r2SCAN gives AsBaNiPV in C2221 a crystal density of 5.749 g cm⁻³, a mean nearest-neighbour distance of 2.540 Å, a unit-cell edge length a of 5.615 Å, a unit cell dimension b of 12.96 Å, a cell length c of 5.604 Å and an average distance from P to its 4 nearest neighbors of 2.307 Å.
r²SCAN+rVV10 predicts that Br2CdO2Pb2 in C2/m has a computed bandgap energy of 2.54 eV.
r2SCAN gives a neutral As-on-Ga antisite (site 2 of 3) in Ga3Al5As8 in Pm (64-atom cell, from the pure elements) an energy of formation of 2.41 eV.
HSE12s predicts that a 2D form of HSe2Ta in R3m (N = 2 layers) has a computed bandgap energy of 2.67 eV.
MACE-MPA-0+D3(BJ) (machine-learned potential) predicts that PbZnTe2 in R3m (remark: without LO-TO splitting) has a maximum zone-center phonon frequency (no LO-TO splitting) of 188 1/cm.
HSE06 predicts that the (1 1 0) surface plane of AgCl6Cs2Ga in Fm-3m (14.3 Å thick film) has an electron affinity χ of 4.50 eV.
LDA predicts that a 2D form of PtSe6Sn2 in C2/m (1L) has an electron affinity χ of 4.79 eV.
r²SCAN+rVV10 predicts that Sb8Se2Te in C2/m has an average volume per atom of 30.0 Å3/atom.
r2SCAN gives a neutral Ag-on-Cu antisite (next to 2 Ag, 6 Cu and 4 Pd) in Pd2AgCu5 in I4/mmm (32-atom cell, from the pure elements) an energy of formation of 0.33 eV.
r2SCAN predicts that Ga substituting for Cd in double perovskite Ba2CdWO6 in Fm-3m (1 in 4) has a cell spin magnetic moment of 1 μ_B and a largest on-site spin moment of 0.170 μ_B.
r2SCAN predicts that the (0 1 0) surface plane of Ba2SeTe in Pmmn (10.2 Å thick film) has an ionization potential of 4.33 eV.
PBEsol predicts that the (0 0 1) surface plane of GeN2Sr in P21/c (13.1 Å thick film) has an electron affinity χ of 1.81 eV.
PBEsol gives NTaW in P4/nmm a DOS within ~0.4 eV of EF of 0.268 states/eV per atom.
LDA predicts that CoH6La in R-3m has a computed largest spacing between adjacent energy levels near the Fermi level of 1.529 eV and a computed HOMO-LUMO gap of 1.529 eV.
optPBE-vdW predicts that BHf4N2 in Cmcm (remark: doubtful: the average over energy may be far from the value at the Fermi level itself, and can even change the other way) has a DOS within ~0.4 eV of EF of 0.377 states/eV per atom.
PBEsol predicts that indium-site titanium (Ti_In) in a sheet of InSbSe3 (1-in-4 replacement) (remark: doubtful) has a work function Φ of 4.84 eV.